TiZrO4 [C2/m], (110) surface plane, 11.0 Å film by r²SCAN+D3(BJ) -> EA 3.6 eV
Sn2GeSi [R3m], (11-20) surface, 8.6 Å film, hydrogen-capped by HSEsol -> theoretical VBM–CBM gap 1.5 eV
InAs [Pa-3], (001) surface plane, 7.5 Å film by HSE03 (remark: doubtful: the cells may differ in a second way, such as a distortion that only some of them made, so their differences needn't come from the stated change) -> EA 3.9 eV; vs measured: InAs (zincblende, F-43m): electron affinity 4.9 eV (298 K)
MoTiLi2O6 [R3] by DFT (PBEsol) -> directionally averaged hole effective mass (harmonic mean) 1.863 mₑ
V2Ti3Si3 [P63/mcm] by MS2 -> density of states within about 0.4 eV of the Fermi energy 0.607 states/eV per atom
AgAu [R-3m], (11-20) surface plane, 5.8 Å film by WC -> density of states within about 0.2 eV of the Fermi energy 0.295 states/eV per atom
hexagonal WO3 [P6/mmm], (11-20) surface plane, 12.3 Å film by DFT (PBE) -> valence band maximum below the vacuum level 6.5 eV
Si2GeN4 [P21/m], (010) surface, 6.0 Å film by DFT (PBE) -> surface energy 2.3 J/m2